Calculated properties

polar orthorhombic ZrO2 (space group 29) with cation-site Be at 9.38% and compensating O vacancies on 4.69% of the O sublattice, stress-free, one quasi-random Zr29Be3O61 cell by r²SCAN+rVV10 (remark: not checked against measurements; a more distorted form of the stress-free polar phase is lower) -> mean optical dielectric constant 4.78
amorphous In-Ga-Zn oxide (In:Ga:Zn = 1:2:1), Zn atom (neighbours O at 1.84, 1.88 and 1.90 Å; nearest metal Zn at 3.02 Å; 2.11 Å from the defect) at an O vacancy (charge +2; the missing O was bonded to 2 Ga and 1 Zn; nearest metals Zn at 2.1 Å, Ga at 2.7 Å, Ga at 2.9 Å, Ga at 3.3 Å and Ga at 3.3 Å) by DFT (r2SCAN) (remark: not checked against measurements; a learned potential made the glass; includes a lasting rearrangement of the glass; without the cell's charged background, about 0.2 eV higher per unit of positive charge; with the core hole its sign may differ) -> Zn 1s BE shift (initial state only) vs. mean Zn BE of the defect-free film 0.60 eV, ΔE_B(Zn 1s, initial state) with respect to the same site in the defect-free cell 0.76 eV
monoclinic P21/c HfO2 co-doped with In (6.25%) and Ta (6.25%) on the cation sublattice, stress-free, one quasi-random Hf28In2Ta2O64 cell by DFT (r2SCAN) (remark: not checked against measurements) -> energy relative to the polar o-phase (Pca2_1) -54.3 meV per formula unit
indium gallium zinc oxide (space group R3m, #160), Ge-on-In substitution (Ge_In), ordered model, charge +1, no free-carrier scattering, 1e20 defects/cm³, averaged over directions by PBEsol (partly with r²SCAN force constants) + T-matrix and Boltzmann transport (remark: the same calculation in r2SCAN missed its lab check on dopants that give free carriers; the defect's scattering is probably a little low; the real, disordered material conducts heat much less well) -> 300 K lattice thermal conductivity with phonon MFPs boundary-limited to 20 nm 5.08 W/(m·K), 300 K lattice thermal conductivity with phonon MFPs boundary-limited to 100 nm 8.92 W/(m·K), 300 K lattice thermal conductivity with phonon MFPs boundary-limited to 1000 nm 15.2 W/(m·K)
CCHCHCHC(C)CHC/Ru(10-11) adsorption system by r²SCAN+rVV10//rev-vdW-DF2 (remark: the same calculation in rev-vdW-DF2 missed its lab check) -> formation energy relative to CH4(g) and H2(g) 7.41 eV
indium phosphide (space group F-43m, #216), in compression along [100], other stresses relaxed by DFT (r2SCAN) -> [010] lateral strain at a longitudinal compressive strain of 0.8% 0.3 %, [010] lateral strain at a longitudinal compressive strain of 2% 0.7 %, [010] lateral strain at a longitudinal compressive strain of 4% 1.5 %, [010] lateral strain at a longitudinal compressive strain of 6% 2.2 %, [010] lateral strain at a longitudinal compressive strain of 8% 3.1 %, [010] lateral strain at a longitudinal compressive strain of 10% 3.9 %
polar orthorhombic (Pca21) HfO2 with Lu on 12.5% of the cation sites and compensating vacancies on 3.12% of the O sites, stress-free, one quasi-random Hf28Lu4O62 cell, single domain, axis 1 the long one and 3 along the polarization as counted from fluorite by hybrid DFT (HSE06) (remark: not checked against measurements) -> C11 336 GPa, C22 394 GPa, C33 398 GPa, C23 130 GPa, C13 103 GPa, C12 137 GPa
CH3C(O)NCH/Cu(111) adsorption system by optB88-vdW//rev-vdW-DF2 (remark: the same calculation in rev-vdW-DF2 missed its lab check) -> formation energy ΔE_f with respect to gaseous CH4, NH3, H2O and H2 4.49 eV
rutile titanium dioxide, vacant Ti site (Va_Ti), charge -3, spin 1/2, about C1 symmetry, nucleus: O with 3 Ti at 1.94 to 2.00 Å, 2.45 Å from the atom with the most spin by hybrid DFT (HSE06) (remark: this charge is never the stable one) -> ¹⁷O principal hyperfine coupling constant (smallest in magnitude) -4.96 MHz, ¹⁷O HFC principal value A_ii (second largest in magnitude) -5.22 MHz, principal component of A(¹⁷O) with the largest absolute value -59.5 MHz, core contribution to the ¹⁷O Fermi contact term 15.5 MHz
the gas-phase reaction S(NEt2)2 → SH(NEt2) + EtN=CHMe by transition-state theory on r²SCAN-D4//PBE0-D3(BJ) (remark: not checked against measurements) -> log10 k∞ (s⁻¹) at 200 °C -5.8, log10 k∞ (s⁻¹) at 300 °C -2.5, log10 k∞ (s⁻¹) at 400 °C -0.1
ordered Hf0.5Zr0.5O2 (space group Pc, #7), W-on-Hf substitution (W_Hf), net spin 3 μB at charge -1 and 2 μB at charge -2 by HISS (remark: one charge is never the lowest (negative U); such values missed their lab check) -> E_rel (q = -1, from the q = -2 geometry) 1.29 eV, mean number of phonons emitted (Huang–Rhys factor) on relaxing in charge state -1 from the charge -2 geometry 43, effective phonon energy ħΩ in charge state -1, along the -1/-2 configuration coordinate 25 meV, effective phonon energy ħΩ in charge state -2, along the -1/-2 configuration coordinate 26 meV
amorphous 1:3:6 indium-gallium-zinc oxide, O atom (neighbours Ga at 1.85 Å (which has 4 O), Ga at 1.96 Å (4 O), Zn at 2.05 Å (4 O), Zn at 2.13 Å (5 O)), defect-free, quenched sample 1, 1 eV broadening, energy scale calibrated to ZnO's measured peak by r²SCAN with half a core hole (remark: not checked against measurements; a learned potential made the glass) -> O K-edge XANES peak height (absolute cross section, peak 1 of 2) 1.39 Mb, O K-edge XAS peak cross-section (peak 2 of 2) 1.24 Mb
cyclo[CH2CH2CH2CH2CH2] adsorbed on Al-terminated γ-TiAl(110) by optB88-vdW//rev-vdW-DF2 (remark: the same calculation in rev-vdW-DF2 missed its lab check) -> adsorption energy E_ads (negative = bound) -0.44 eV, formation energy relative to CH4(g) and H2(g) 3.03 eV
Cu2O(100) with 5.6 bridging OH per nm² (a model of copper's native oxide), reaction aniline → NHPh* + H* (by N-H scission), 1.43 nm² cell by r²SCAN+rVV10 -> interatomic distance across the newly formed H–O bond in the relaxed product 0.96 Å, interatomic distance across the newly formed N–Cu bond in the relaxed product 1.90 Å
monoclinic hafnium oxide, Nb-on-Hf substitution (Nb_Hf), net spin 1 μB at charge 0 and 2 μB at charge -1 by DFT (r2SCAN) (remark: such barriers missed their lab check, and real ones can be far lower) -> Marcus-theory energy barrier to electron capture, initial charge 0 0.00 eV
N(CH3)2 on W(110), 1.14 nm² cell by rev-vdW-DF2 (remark: lies above a mixture of thinner and denser layers in rev-vdW-DF2) -> adlayer energy of formation normalized per adsorbate, 4.4 adsorbates per nm², reference gases CH4, NH3 and H2 0.76 eV